Compound & Symmetry & Case & Functional & Remark & Result \\
\hline
Mg4Se3Te & P3m1 & -0.8% uniaxial strain along [1-100] & GLLB-SC & - & calculated Eg (direct) 3.451 eV \\
WTiO4 & Pmn2_1 & - & r²SCAN & - & E_f -2.64 eV atom⁻¹ \\
GeSc2Se4 & - & sheet, -1.5% biaxial strain in its plane & vdW-DF-C09 & doubtful & ionization potential 5.23 eV \\
Sc3In2GaN6 & R3 & - & GGA-PBE & - & a-axis lattice constant 6.076 Å; lattice constant c 16.29 Å; crystal density 4.957 g/cm³; avg. NN distance rNN 2.064 Å \\